Computed values

Ti5VFe4 (space group P4/mmm); r²SCAN; shear modulus: 99 GPa; modulus of elasticity: 249 GPa
Ag2BeSiS4 (space group I-4); r2SCAN+rVV10; lowest antisite pair formation energy: 1.31 eV